Simulation summary

Task: estimate the r2SCAN result for RbNa(NO3)2 (Cm).
Answer: calculated bandgap 3.47 eV